DFT results

compound	symmetry	method	E_mix (ref. GaN and GaSb, both P63mc) [meV atom⁻¹]
Ga₃Sb₂N	Cmc2₁	PET-OMAD-S (machine-learned potential)	163.2